Calculated properties

With PBEsol, we obtain for the band of the Mo-O stretch of O bonded to Mo and Si (mixed with the Si-O stretch of O bonded to Mo and Si; one mode per cell) at the reacting site before the step O-MoCl4* + SiH4 → O-MoHCl3* + SiH3Cl (earlier: MoCl5 binds at O-H and loses Cl as HCl) on OH-terminated α-cristobalite SiO2(101) with 4.9 single Si-OH groups per nm² (simulation cell of 1.6 nm²) (remark: such values missed their lab check in r2SCAN+rVV10) a band position (harmonic approximation) of 953 cm^-1.